DFT results

Task: estimate the rSCAN result for the (100) surface of Hf4AgIn (C2/m) (11.6 Å film).
Answer: computed band gap 0.00 eV

Q: What does PBEsol give for the C_N defect in a sheet of boron nitride (1/16 substitution)?
A: The unit-cell parameter a is 2.517 Å, the thickness between the outermost atoms is 0.000 Å, the mean distance between the dopant and its 3 nearest neighbours is 1.510 Å and the change in the in-plane area per atom is 0.971 %.

Q: What does LDA give for the (11-20) surface of CaGaAl2As (P3m1) (8.5 Å film) (remark: doubtful: it includes the strain energy of another functional's geometry)?
A: The specific surface energy is 0.83 J m-2.

Q: What does SCAN give for CuSn4 (Ccce)?
A: The mean density of states in a window of roughly ±0.4 eV centred on E_F is 0.401 states/eV per atom.

Q: What does HSE06@PBE give for t-zirconium dioxide(100) (9.0-Å-thick slab)?
A: The computed band gap is 4.89 eV.
As measured, bulk ZrO2 (tetragonal, P42/nmc) has a band gap of 5.8 eV.

Q: What does rev-vdW-DF2 give for a sheet of SnPbO2 (P4/nmm) (4 layers)?
A: The electron affinity χ is 4.03 eV.

Task: estimate the PBE+D3(BJ) result for 3R-tungsten disulphide.
Answer: E_form -0.95 eV atom⁻¹
In experiments on WS2 (C7, P63/mmc), the formation enthalpy is -259.4 kJ/mol (298.15 K).

Task: estimate the PBE+D3(BJ) result for Bi2Sb2S3Te3 (Cm, no. 8).
Answer: unit-cell parameter a 19.41 Å, unit-cell parameter b 4.141 Å, lattice parameter c 7.169 Å, volumetric mass density 6.612 g/cm3, average distance from each atom to its closest neighbor 2.825 Å and lattice angle β of the conventional cell 96.29 deg